formula & symmetry & case & theory & remark & result \\
\hline
WC & P-6m2 & randomly placed C vacancies, 2.9 per 100 lattice sites, or 6% of the C sites & GGA-PBEsol & - & root-mean-square displacement of the atoms from their lattice sites 0.02 Å; largest principal strain against the perfect crystal at equal volume (in any cell, uncertain by up to 2 points) 0.4 % \\
nickel disilicide (NiSi$_{2}$) & Fm-3m & random distribution of interstitial hydrogen, c = 5.8/100 per lattice site & GGA-PBEsol & - & root-mean-square displacement of the atoms from their lattice sites 0.12 Å; largest principal strain against the perfect crystal at equal volume (in any cell, uncertain by up to 2 points) 0.9 %; mean number of Si neighbors of an interstitial 7.9; mean number of Ni neighbors of an interstitial 4.8 \\
tantalum(IV) carbide (TaC) & Fm-3m & N randomly substituted for C, 12.0 defects per 100 lattice sites, i.e. 24% of the C sublattice & GGA-PBEsol & - & root-mean-square displacement of the atoms from their lattice sites 0.04 Å; largest principal strain against the perfect crystal at equal volume (in any cell, uncertain by up to 2 points) 0.1 % \\
moly disilicide (MoSi$_{2}$) & I4/mmm & random distribution of silicon vacancies, 12.2 defects per 100 lattice sites, i.e. 18% of the Si sublattice & GGA-PBEsol & the lattice partly rebuilt itself on relaxing; a cell changed shape, which a film might not allow; not fully relaxed & root-mean-square displacement of the atoms from their lattice sites 0.27 Å; largest principal strain against the perfect crystal at equal volume (in any cell, uncertain by up to 2 points) 6.3 % \\